When Sc3MnPb2 (space group P-3m1, No. 164) is calculated with TM (remark: doubtful: it includes the strain energy of another functional's geometry), the Sc2Pb–Mn2Pb mixing energy (P63/mmc endmembers as reference) is -40.32 meV per atom. When Y2NiZn (space group P4/mmm, No. 123) is calculated with HSE06 hybrid DFT, the computed bandgap energy is 0.00 eV. When Mg2CdZnO4 (space group P-4m2, No. 115) ((001) biaxial strain, ε = +1%) is calculated with r2SCAN meta-GGA, the energy relative to the unstrained structure is 0.460 meV per atom and the average in-plane stress (σ_xx + σ_yy)/2 (tensile > 0) is 0.761 GPa. When YScGeO5 (space group C2/c) is calculated with r2SCAN meta-GGA, the V/N is 12.6 Å3/atom. When Cd3ZnS2Te2 (space group P3m1, No. 156) (at p = 6 GPa) is calculated with PET-MAD-S 1.6 (machine-learned potential) (remark: without LO-TO splitting), the highest-frequency Γ mode without LO–TO splitting is 339 1/cm. We ran r2SCAN+SOC on Ta5W4 (space group P-3m1) and found that its density of states within about 0.2 eV of the Fermi energy is 0.818 states/eV per atom. We ran r2SCAN meta-GGA on Si2GeSn (space group R3m, No. 160) (at p = 2 GPa) and found that its cell parameter a is 4.037 Å, its c-axis length is 19.98 Å, its theoretical density is 4.373 g cm⁻³, its ⟨d_NN⟩ is 2.429 Å, its min. Ge–1NN distance is 2.371 Å and its longest Ge bond length in the first coordination shell is 2.543 Å. When HfZrTiS6 (space group R3, No. 146) is calculated with rVV10, the direction-averaged hole mass m_h (harmonic mean) is 0.620 m₀. We ran DFT (PBEsol) on CsSrAs (space group P4/nmm, No. 129) (remark: doubtful) and found that its average high-frequency dielectric constant is 6.362 and its direction-averaged n(0) is 2.522. We ran r2SCAN+D3(BJ) on Ba4AgAs (space group P2/m, No. 10) and found that its V/N is 50.9 Å3/atom. When LaYIr2B2N2 (space group P4mm, No. 99) is calculated with DFT-LDA, the enthalpy of formation is -1.29 eV/atom. We ran DFT (PBEsol) on Ce2Co2Si3Ge3 (space group C2, No. 5) and found that its enthalpy of formation is -0.70 eV/atom. When Mg4ZnSe5 (space group R3m, No. 160) is calculated with DFT (PBEsol), the enthalpy of formation is -1.09 eV/atom. We ran PET-OMat-S (machine-learned potential) on WPt2Ni (space group I4/mmm, No. 139) and found that its V/N is 14.3 Å3/atom. When Cu3VO3Te (space group R3m) is calculated with LDA+U, the static dielectric constant ε_0 is 7.3. When TlIn4I4Br (space group Immm) is calculated with PET-MAD-S 1.6 (machine-learned potential), the V/N is 40.9 Å3/atom.